First-principles data

Ga$_2$AlPAs$_2$ [I$\bar{4}$m2], +1.5% uniaxial strain along [100] by GFN1-xTB (tight binding) -> ΔE vs. the undeformed cell 1.310 meV per atom, tension-positive uniaxial stress 1.210 GPa
GeSi$_2$O$_6$ [C2], +0.8% uniaxial strain along [001] by DFT-LDA -> theoretical lowest direct band-gap energy E$_{dir}$ 5.344 eV
AuMn2TiO4 [Pmmm] by GGA-PBEsol -> total magnetic moment per atom 1.17 μB per atom
ordered Ge$_{0.5}$Si$_{0.5}$O$_2$ [P6$_3$], -1% biaxial strain in the (0001) plane by GGA-PBE -> theoretical lowest direct band-gap energy E$_{dir}$ 4.309 eV
LuYCo$_4$ [F$\bar{4}$3m], +2% uniaxial strain along [110] by PET-OMat-S (machine-learned potential) -> volume per atom 15.0 A^3/atom
Mg$_3$SeTe$_2$ [Immm] by GGA-PBEsol -> volumetric mass density 4.714 g/cm³, average nearest-neighbor distance ⟨d$_{NN}$⟩ 2.817 Å, unit cell dimension a 4.062 Å, cell length b 5.766 Å, c lattice constant 12.24 Å, mean Mg-site bond distance (CN = 6) 2.884 Å
ordered Ta$_{0.5}$Nb$_{0.5}$C [P4/mmm] by GGA-PBE -> formation energy per atom -0.65 eV per atom
LiAuS$_2$ [Pnnm] by GGA-PBEsol -> formation energy per atom -0.50 eV per atom